How well do first-principles methods describe 84R-SiC (R3m)?

Lattice constant a
- calculated, DFT-HSE06: 3.073 Å
- lab: 3.073 Å (84R)
- lab: 3.08 Å (87R)
- lab: 3.079 Å (75R)